Simulation summary

Calculations on La21Mo8C12Bi7 (Fm-3m) with r2SCAN yield a formation energy from the elements of -0.61 eV/atom.

Calculations on SnZn3La2 (Fmmm) with r2SCAN yield a bulk resistivity times mean free path along the axis where the product is largest of 39.4 ×10⁻¹⁶ Ω m² and a transport spin polarization Pt of 32 %.